Task: estimate the r2SCAN+rVV10 result for antipolar orthorhombic (Pbca) Hf0.5Zr0.5O2 with Si on 6.25% of the cation sites (clamped to the polar phase's (111) plane at -3% biaxial strain, in its own lowest orientation, one quasi-random Hf15Zr15Si2O64 cell).
Answer: ECN(Si) 5.1, mean bond length at Si sites 1.792 Å, ECN(Hf) 6.7, mean bond length at Hf sites 2.114 Å, ECN(Zr) 6.7 and mean bond length at Zr sites 2.125 Å

Q: What does r2SCAN+rVV10 give for non-polar orthorhombic (Pbcn) HfO2 with Si on 6.25% of the cation sites (clamped to the polar phase's (001) plane at -1% biaxial strain, in its own lowest orientation, one quasi-random Hf30Si2O64 cell)?
A: The ECN(Si) is 5.9, the mean bond length at Si sites is 1.840 Å, the ECN(Hf) is 5.8, the mean bond length at Hf sites is 2.090 Å, the ECN(O) is 2.8 and the mean bond length at O sites is 2.062 Å.